Computed values

crystal	system	method	remark	result
N on O's site with added F near the interface of amorphous SiO2 on amorphous InGaZnO4	6.5 Å into the amorphous InGaZnO4 from interface 1	HISS	one site in one model; a metastable level in HSE06; includes a wider rearrangement of the stack; an unsure charge correction; its depth differs with its charge; the same calculation in HSE06 missed its lab check	Fermi level above the amorphous InGaZnO4 VBM at which charge states +2 and +1 have equal formation energy 2.41 eV
an O vacancy near the interface of amorphous HfO2 on amorphous InGaZnO4	1.1 Å into the amorphous HfO2 from interface 1	HISS	one site in one model; one charge is only metastable; the defect moves or rebonds away from this site; a lower state of another sort isn't counted; a lower structure may be missing; the same calculation in HSE06 missed its lab check	Fermi level above the amorphous InGaZnO4 VBM at which charge states +2 and +1 have equal formation energy 7.17 eV; Fermi level above the amorphous InGaZnO4 VBM at which charge states +2 and 0 have equal formation energy 5.96 eV